Calculations on ScAu2NiB (space group P4/mmm, no. 123) with DFT (LDA) yield an average DOS within approximately ±0.2 eV of the Fermi level of 0.571 states/eV per atom.
Calculations on Ga3Al2AsSb4 (space group R3m, no. 160) (uniaxial ε_[0001] = -2.4%, ε⊥ = 0) with DFT-PBEsol yield an average DOS within approximately ±0.2 eV of the Fermi level of 0.049 states/eV per atom, an energy difference ΔE with respect to the unstrained lattice of 5.547 meV atom⁻¹ and a σ (uniaxial, tension positive) of -2.706 GPa.
Calculations on BaSi2 (space group P6/mmm) with DFT-PBEsol yield an average DOS within approximately ±0.2 eV of the Fermi level of 0.582 states/eV per atom and a Fermi-surface average of vF of 5.675 10⁵ m/s.
Calculations on CoPtSe4 (space group P2/m) (-1.5% uniaxial strain along [010]) with DFT-r2SCAN yield an average DOS within approximately ±0.2 eV of the Fermi level of 0.305 states/eV per atom.
With DFT-PBEsol, we obtain for Al2NP (space group P-4m2) (remark: doubtful: the average over energy may be far from the value at the Fermi level itself, and can even change the other way) an average DOS within approximately ±0.2 eV of the Fermi level of 0.141 states/eV per atom.
With DFT-r2SCAN, we obtain for hexagonal niobium diboride (strained +1.2% in shear between [11-20] and [0001]) an average DOS within approximately ±0.2 eV of the Fermi level of 0.330 states/eV per atom, a Fermi-surface average of vF of 8.545 10⁵ m/s, an energy difference ΔE with respect to the unstrained lattice of 0.994 meV atom⁻¹ and a shear component of the stress tensor of 2.814 GPa.
With DFT (LDA), we obtain for SrCd2PtPb (space group I4mm) an average DOS within approximately ±0.2 eV of the Fermi level of 0.551 states/eV per atom.
Calculations on ZrHf2CN2 (space group Imm2) with DFT-HSE06 yield an average DOS within approximately ±0.2 eV of the Fermi level of 0.217 states/eV per atom.
With DFT-PBEsol, we obtain for Mg3Cu2In (space group P4/mmm, no. 123) (under biaxial strain of +1.5% in the (001) plane, other dimensions fixed) an average DOS within approximately ±0.2 eV of the Fermi level of 0.305 states/eV per atom.
With MS-PBEl, we obtain for BaFe2PAs (space group I4mm, no. 107) (uniaxial ε_[100] = +1.5%, ε⊥ = 0) an average DOS within approximately ±0.2 eV of the Fermi level of 0.580 states/eV per atom, an energy difference ΔE with respect to the unstrained lattice of 2.161 meV atom⁻¹ and a σ (uniaxial, tension positive) of 2.539 GPa.
With DFT-PBEsol, we obtain for ordered HgS0.75Se0.25 (space group I4/mmm, no. 139) an average DOS within approximately ±0.2 eV of the Fermi level of 0.467 states/eV per atom, an isotropic shear modulus μ (Hill approximation) of 21.72 GPa, a Hill Young's modulus EH of 59.71 GPa, a stiffness matrix element C11 of 102.5 GPa, a stiffness matrix element C12 of 67.29 GPa and a stiffness matrix element C13 of 65.01 GPa.
With rSCAN, we obtain for CdRhNiHg (space group F-43m, no. 216) (in the unit cell of CdRhNiIn) an average DOS within approximately ±0.2 eV of the Fermi level of 0.280 states/eV per atom, a Fermi-surface average of vF of 6.350 10⁵ m/s and a highest spin moment of any atom of 0.000 μ_B.
With SCAN, we obtain for La2ScSnN (space group P4/mmm) (remark: doubtful: the average over energy may be far from the value at the Fermi level itself, and can even change the other way) an average DOS within approximately ±0.2 eV of the Fermi level of 0.865 states/eV per atom.
Calculations on LaAu (space group Cmcm) (on the lattice of LaNi) with vdW-DF-cx yield an average DOS within approximately ±0.2 eV of the Fermi level of 0.794 states/eV per atom and a Fermi-surface average of vF of 4.118 10⁵ m/s.
With TM, we obtain for PdIn2 (space group I4/mcm, no. 140) (remark: doubtful) an average DOS within approximately ±0.2 eV of the Fermi level of 0.374 states/eV per atom.
Calculations on YTiP2 (space group R-3m, no. 166) with DFT-HSE06 yield an average DOS within approximately ±0.2 eV of the Fermi level of 0.435 states/eV per atom and a Fermi-surface average of vF of 5.365 10⁵ m/s.
With WC, we obtain for MgHg2MnTe4 (space group P-4m2, no. 115) (remark: not the ground state) an average DOS within approximately ±0.2 eV of the Fermi level of 0.035 states/eV per atom, a degree of spin polarisation around EF of 79.17 % and a highest spin moment of any atom of 4.088 μ_B.
Calculations on In2Se (space group P-3m1) with vdW-DF-cx yield an average DOS within approximately ±0.2 eV of the Fermi level of 0.294 states/eV per atom and a Fermi-surface average of vF of 8.244 10⁵ m/s.
Calculations on ordered La3As1.5P0.5 (space group Cm, no. 8) (+0.5% uniaxial deformation along [100]) with HISS yield an average DOS within approximately ±0.2 eV of the Fermi level of 0.420 states/eV per atom, an energy difference ΔE with respect to the unstrained lattice of 0.152 meV atom⁻¹ and a σ (uniaxial, tension positive) of 0.289 GPa.
Calculations on ordered In0.75Al0.25Bi (space group R3m, no. 160) with HISS yield an average DOS within approximately ±0.2 eV of the Fermi level of 0.028 states/eV per atom.
Calculations on NiZnGe (space group Pmmm) with AM05 yield an average DOS within approximately ±0.2 eV of the Fermi level of 0.463 states/eV per atom and a Fermi-surface average of vF of 6.740 10⁵ m/s.
Calculations on Hf6PtAl2 (space group P-62m) (at 4 GPa) with DFT-PBEsol yield an average DOS within approximately ±0.2 eV of the Fermi level of 0.841 states/eV per atom.
With DFT (LDA), we obtain for ordered ScTe0.5S0.5 (space group R3m, no. 160) (ε_biax = +2% in the (11-20) plane) (remark: doubtful: the average over energy may be far from the value at the Fermi level itself, and can even change the other way) an average DOS within approximately ±0.2 eV of the Fermi level of 0.203 states/eV per atom.
Calculations on LaAg2Al3 (space group P6/mmm) with HSE12s yield an average DOS within approximately ±0.2 eV of the Fermi level of 0.262 states/eV per atom.
With DFT-PBEsol, we obtain for Y2NiAg (space group Amm2, no. 38) (strained +4.5% in shear between [001] and [100]) an average DOS within approximately ±0.2 eV of the Fermi level of 0.668 states/eV per atom, a Fermi-surface average of vF of 3.903 10⁵ m/s, an energy difference ΔE with respect to the unstrained lattice of 3.747 meV atom⁻¹ and a shear component of the stress tensor of 1.244 GPa.
With DFT-PBEsol, we obtain for Ta3MoO6 (space group R3, no. 146) (in the unit cell of V3MoO6) an average DOS within approximately ±0.2 eV of the Fermi level of 0.541 states/eV per atom.
With DFT-HSE06, we obtain for TiCu2Al (space group Fm-3m, no. 225) (+3% uniaxial deformation along [110]) an average DOS within approximately ±0.2 eV of the Fermi level of 0.348 states/eV per atom, a Fermi-surface average of vF of 6.138 10⁵ m/s, an energy difference ΔE with respect to the unstrained lattice of 4.294 meV atom⁻¹ and a σ (uniaxial, tension positive) of 4.376 GPa.
Calculations on NiIn2 (space group Fm-3m, no. 225) (ε_biax = +2% in the (001) plane) with DFT-PBEsol yield an average DOS within approximately ±0.2 eV of the Fermi level of 0.452 states/eV per atom, a Fermi-surface average of vF of 9.475 10⁵ m/s, an energy difference ΔE with respect to the unstrained lattice of 7.936 meV atom⁻¹ and a mean in-plane normal stress in the tension-positive convention of 3.131 GPa.
With vdW-DF-C09, we obtain for Hf2MoN3 (space group Immm) an average DOS within approximately ±0.2 eV of the Fermi level of 0.359 states/eV per atom.
With DFT-PBEsol, we obtain for Heusler TiNi2Sn an average DOS within approximately ±0.2 eV of the Fermi level of 0.654 states/eV per atom and a Fermi-surface average of vF of 3.123 10⁵ m/s.
With HISS, we obtain for HfNi4 (space group I4/m, no. 87) (in the unit cell of TaNi4) an average DOS within approximately ±0.2 eV of the Fermi level of 0.552 states/eV per atom.
With r²SCAN+D3(BJ)-ATM, we obtain for AuInAg2 (space group P4mm, no. 99) an average DOS within approximately ±0.2 eV of the Fermi level of 0.322 states/eV per atom.